| Formula | Space group | Case | Theory | Theoretical VBM–CBM gap [eV] |
|---|---|---|---|---|
| MgCdZn8O10 | Cmmm, No. 65 | - | r2SCAN | 0.59 |
| La2Pd2Sn(100) | P4/mbm, No. 127 | slab thickness = 3.9 Å | HSE06 | 0.00 |